Simulation summary

We ran r2SCAN meta-GGA on Ca4BiTe2Br in I4/mmm and found that its calculated energy gap is 1.45 eV.
When Mg5Ag3 in Cmmm is calculated with HISS, the D(E) averaged from about 0.2 eV below to about 0.2 eV above EF is 0.246 states/eV per atom.
When ordered Mg0.5Cd1.5GeO4 in R-3m is calculated with HISS, the calculated energy gap is 3.79 eV.
When La2TaNb3Ir4 in C222 is calculated with SG4, the D(E) averaged from about 0.2 eV below to about 0.2 eV above EF is 0.647 states/eV per atom.